Formula & Symmetry & System & Theory & Remark & Surface energy [J/m2] \\
\hline
Mg$_{2}$Pd$_{3}$Sb (magnesium palladium antimonide) & P$\bar{3}$m1, no. 164 & (0001) surface plane & r2SCAN meta-GGA & - & 1.01 \\
RbYO$_{2}$ (rubidium yttrium oxide) & R$\bar{3}$m, no. 166 & (0001) surface plane & r2SCAN meta-GGA & - & 0.62 \\
HfZr$_{4}$N (hafnium zirconium nitride) & C2/c, no. 15 & (100) surface plane & r2SCAN meta-GGA & - & 1.96 \\
Sr$_{2}$Ho$_{3}$Se$_{6}$ (strontium holmium selenide) & C2/m, no. 12 & (001) surface plane & r2SCAN+rVV10 & - & 0.81 \\
Sc-Hf-Sn compound ScHfSn & P6$_{3}$/mmc, no. 194 & (21$\bar{3}$0) surface plane & r2SCAN meta-GGA & - & 1.28 \\
Ca$_{3}$Ga$_{2}$O$_{12}$Pb$_{2}$Si (110) & I4$_{1}$/acd, no. 142 & - & r2SCAN meta-GGA & may be polar & 1.42 \\
GeMnNa$_{2}$O$_{4}$ (10$\bar{2}$) & Pc, no. 7 & - & r2SCAN+U & - & 0.87 \\
CuAs & P63/mmc & (10-10) surface & r2SCAN meta-GGA & - & 0.49 \\
Ag2ZnSiTe4 & I-4 & (001) surface & r2SCAN meta-GGA & may be polar & 0.42 \\
PbBi2S4 & Pnma & (100) surface & r2SCAN meta-GGA & - & 0.22 \\
PSiY$_{2}$ (101) & Cmcm, no. 63 & - & r2SCAN meta-GGA & - & 0.94 \\
NaPd$_{2}$AuSi$_{2}$ (sodium palladium gold silicide) & Imma, no. 74 & (101) surface plane & r2SCAN meta-GGA & - & 0.95 \\
Nb-Rh compound NbRh$_{7}$ & Fm$\bar{3}$m, no. 225 & (110) surface plane & r2SCAN meta-GGA & - & 2.58 \\
Y-Ag-Bi compound Y$_{5}$Ag$_{2}$Bi & I4/mcm, no. 140 & (102) surface plane & r2SCAN meta-GGA & - & 1.04 \\
Mg2Pd6P & Immm & (101) surface & r2SCAN meta-GGA & - & 1.36 \\
rubidium hexaboride (RbB$_{6}$) & Pm$\bar{3}$m, no. 221 & (111) surface plane & r2SCAN meta-GGA & - & 1.30 \\